Calculated properties

Within r2SCAN, trigonal AlPdSrBa [P3m1, No. 156] is found to have a formation energy from the elements of -0.45 eV/atom.

tetragonal CuScGe2 [P4/nmm, No. 129] was studied in r2SCAN, where its formation energy from the elements equals -0.45 eV/atom.